Computed values

[vdW-DF2] copper germanide (10-11) (space group P6_3/mmc), 12.2 Å film: WF = 4.8 eV; vs lab value: Cu3Ge (ε1, orthorhombic, Pmmn): work function 4.47 eV (film, epitaxial on c-plane sapphire, average, calibrated against HOPG, KPFM)
[PBEsol] MnFe2Si (space group Fm-3m), Cr substituting for Fe, 1 in 16 (remark: doubtful): a-axis lattice constant = 5.526 Å, mean distance between the dopant and its 8 nearest neighbours = 2.400 Å, relative change in mean atomic volume = 0.370 %
[HISS] La2Ni2Ag (101) (space group P4/mbm), 11.8 Å film: N(E) within ~0.2 eV of EF = 0.543 states/eV per atom
[PET-OMAD-S (machine-learned potential)] Ca4Ag3Bi8 (space group P-4m2), neutral antisite Bi on the Ag sublattice (site 2 of 3), 30-atom cell, from the pure elements: formation energy = 0.6 eV